r²SCAN+rVV10 gives (0001)-oriented wurtzite Al₀.₆₇Sc₀.₃₃N between shorted (110)-oriented molybdenum electrodes (8 cation planes thick, ordered alloy with zigzag chains of the rarer cation, at +2% biaxial strain, bcc Mo strained to fit the film, abrupt single-domain model, planes counted from the interface that the polarization points away from) (remark: not checked against measurements; the electrode is strained by up to 5.7%) a cation–anion polar displacement along the film normal in cation plane 1 of 0.48 Å, a cation–anion polar displacement along the film normal in cation plane 2 of 0.44 Å, a cation–anion polar displacement along the film normal in cation plane 3 of 0.44 Å, a cation–anion polar displacement along the film normal in cation plane 4 of 0.44 Å, a cation–anion polar displacement along the film normal in cation plane 5 of 0.44 Å and a cation–anion polar displacement along the film normal in cation plane 6 of 0.44 Å. r²SCAN+rVV10 predicts that a shorted capacitor of polar (Pca21) HfO2 (001) between W(110) electrodes (8 cation planes thick, bcc W strained to fit the film, abrupt single-domain model, polarization counted from cubic fluorite, with 1/2 O added for each outermost cation at its top interface, polarized away from the top interface, planes counted from the interface that the polarization points away from) (remark: not checked against measurements) has a cation–anion polar displacement along the film normal in cation plane 1 of 0.30 Å, a cation–anion polar displacement along the film normal in cation plane 2 of 0.29 Å, a cation–anion polar displacement along the film normal in cation plane 3 of 0.30 Å, a cation–anion polar displacement along the film normal in cation plane 4 of 0.30 Å, a cation–anion polar displacement along the film normal in cation plane 5 of 0.30 Å and a cation–anion polar displacement along the film normal in cation plane 6 of 0.31 Å. r²SCAN+rVV10 predicts that the short-circuited Ru(0001)/Pca2_1-ZrO₂(111)/Ru(0001) heterostructure (6 cation planes thick, hcp Ru strained to fit the film, abrupt single-domain model, polarization counted from cubic fluorite, polarized from bottom to top, with one O vacancy just above cation plane 1 from the bottom (by its place in the cubic fluorite), on a site that is threefold in the bulk, one per 46 Å², neutral cell, planes counted from the interface that the polarization points away from) (remark: not checked against measurements; the vacancy moved to another sort of site, and these values are for that one) has a cation–anion polar displacement along the film normal in cation plane 1 of 0.16 Å, a cation–anion polar displacement along the film normal in cation plane 2 of 0.19 Å, a cation–anion polar displacement along the film normal in cation plane 3 of 0.19 Å, a cation–anion polar displacement along the film normal in cation plane 4 of 0.19 Å, a cation–anion polar displacement along the film normal in cation plane 5 of 0.19 Å and a cation–anion polar displacement along the film normal in cation plane 6 of 0.24 Å. r²SCAN+rVV10 predicts that a shorted capacitor of polar (Pca21) HfO2 (111) between Ru(0001) electrodes (6 cation planes thick, hcp Ru strained to fit the film, abrupt single-domain model, polarization counted from cubic fluorite, with 1/2 N added for each outermost cation at its top interface, polarized away from the top interface, planes counted from the interface that the polarization points away from) (remark: not checked against measurements) has a cation–anion polar displacement along the film normal in cation plane 1 of 0.17 Å, a cation–anion polar displacement along the film normal in cation plane 2 of 0.16 Å, a cation–anion polar displacement along the film normal in cation plane 3 of 0.16 Å, a cation–anion polar displacement along the film normal in cation plane 4 of 0.16 Å, a cation–anion polar displacement along the film normal in cation plane 5 of 0.16 Å and a cation–anion polar displacement along the film normal in cation plane 6 of 0.21 Å.